Computed values

optPBE-vdW run on Pb3SnS2Se2 (space group Cmmm), at 2 GPa finished: lowest optical phonon at the zone centre (negative if imaginary) = -57.19 cm⁻¹
DFT-PBEsol run on chalcopyrite BCuSe2, -3% uniaxial strain along [001] finished: lowest optical phonon at the zone centre (negative if imaginary) = 68.92 cm⁻¹, mean lattice thermal conductivity at 300 K = 6.883 W/(m K), lattice thermal conductivity across the c axis at 300 K = 6.754 W/(m K), lattice thermal conductivity along the c axis at 300 K = 7.139 W/(m K), mean lattice thermal conductivity at 300 K with a single isotope of each element = 7.198 W/(m K)
PET-OMAD-S+D3(BJ) (machine-learned potential) run on rhombohedral KNbO3, +0.5% uniaxial strain along [1-100] (remark: doubtful: the cells may differ in a second way, such as a distortion that only some of them made, so their differences needn't come from the stated change) finished: lowest optical phonon at the zone centre (negative if imaginary) = 153.6 cm⁻¹
MACE-MPA-0 (machine-learned potential) run on AgInSe2 (space group R-3m), -1.5% biaxial strain in the (11-20) plane finished: lowest optical phonon at the zone centre (negative if imaginary) = 48.45 cm⁻¹
hybrid DFT (HSE06) run on CuIrPdTi (space group F-43m) finished: lowest optical phonon at the zone centre (negative if imaginary) = 153.3 cm⁻¹
DFT (r2SCAN) run on Li2InAlSeS3 (space group P1) finished: lowest optical phonon at the zone centre (negative if imaginary) = 89.82 cm⁻¹
PET-OMat-S (machine-learned potential) run on ZnAl6SnN8 (space group P-42m) finished: lowest optical phonon at the zone centre (negative if imaginary) = 147.2 cm⁻¹, mean lattice thermal conductivity at 300 K = 49.14 W/(m K), lattice thermal conductivity across the c axis at 300 K = 52.70 W/(m K), lattice thermal conductivity along the c axis at 300 K = 42.02 W/(m K), mean lattice thermal conductivity at 300 K with a single isotope of each element = 52.96 W/(m K)
DFT (r2SCAN) run on AlIn5N6 (space group Cmmm) finished: lowest optical phonon at the zone centre (negative if imaginary) = -247.1 cm⁻¹